According to vdW-DF-cx, trigonal TlMgO₆Br (P312, No. 149) has an average DOS within approximately ±0.2 eV of the Fermi level of 0.538 states/eV per atom.
According to HSE06 hybrid DFT, orthorhombic Mo₃Ta₅ (Cmmm, No. 65) has an average DOS within approximately ±0.2 eV of the Fermi level of 0.693 states/eV per atom.